PBEsol on HSE06 geometries predicts that Ta on Hf's site next to interstitial H in HfZrO4 (space group Pc) (polar orthorhombic phase, Hf and Zr in alternate (001) planes, charge -1, spin 1/2, about C1 symmetry, nucleus: Ta with 1 H at 1.82 Å and 7 O at 2.01 to 2.75 Å, part of the defect and with the most spin) (remark: transition-metal guests' couplings missed their lab check; much of the isotropic part may be the PAW potential's error; the PAW potential made test molecules' isotropic parts too large; the orbital term is left out, and may be large; the isotropic part lacks core polarization) has an A_iso(¹⁸¹Ta) of -149 MHz.